DFT results

* BeThN2 (Pna2_1, no. 33): r2SCANh average volume per atom 13.0 Å3/atom
* Ba2CdSeO6 (Fm-3m, no. 225): r2SCAN shear modulus G 67 GPa, Young's modulus E 171 GPa